Formula	Case	Method	Remark	Result
amorphous SiO2 with 4.1 OH per nm²	reaction [C4H12NSi]* + RuCpEt(CO)2 → [C4H12NSi]Ru(C5H5)Et(CO)* + CO (RuCpEt(CO)2 = dicarbonyl(cyclopentadienyl)(ethyl)ruthenium) at a full inhibitor layer of bis(dimethylamino)dimethylsilane (bound by SiMe2(NMe2)2 + H* → SiC4H12N* + C2H7N; 2.1 per nm²), less one molecule per cell,, 1.45 nm² cell	HSE06-D3(BJ)//r2SCAN+rVV10	not checked against measurements; one patch of a glass that a learned potential made; the reference layer relaxed to a lower form; the slab has a lower form	reaction energy (from the separated reactants to the adsorbed products) 1.06 eV; reaction energy (from the separated reactants to the separated products) 1.28 eV
amorphous HfO2 film surface with an areal OH density of 6.7/nm²	reaction [C6H5FN]* + HfCl4 → Cl* + [C6H5FN]HfCl3 at a full inhibitor layer of FC6H4NH2 (bound by FC6H4NH2 + OH* → C6H5NF* + H2O; 3.3 per nm²), less one molecule per cell,, 1.19 nm² cell, gas at 10 Pa	transition-state theory on optB88-vdW//r2SCAN+rVV10	not checked against measurements; from a constrained structure, not a true saddle; one patch of a glass that a learned potential made; with estimated vibrations	log10 of the rate constant of the reaction from the adsorbed state in s⁻¹ (250 °C) 0.0
bare (100) face of TiN	reaction [C4H11O3Si]* + Mo(CO)6 → [C4H11O3Si]Mo(CO)5* + CO at a full inhibitor layer of butyltrihydroxysilane (bound by Si(nBu)(OH)3 → SiC4H11O3* + ½ H2; 5.6 per nm²), less one molecule per cell,, 1.78 nm² cell	r2SCAN+rVV10	not checked against measurements; a higher saddle may lie on the way; a structure isn't fully relaxed; from a constrained structure, not a true saddle; its electronic state is in doubt	activation barrier (from the adsorbed state) 2.82 eV
bare tungsten(110)	reaction CH3S* + H2 → MeSH + H* at a full inhibitor layer of methanethiol (bound by MeSH → CH3S* + ½ H2; 8.1 per nm²), 1.48 nm² cell	rev-vdW-DF2//r2SCAN+rVV10	r2SCAN+rVV10 missed its lab check on layers' densities and losses	reaction energy (from the separated reactants to the adsorbed products) 0.69 eV; reaction energy (from the separated reactants to the separated products) 0.73 eV; desorption energy of the gaseous product 0.04 eV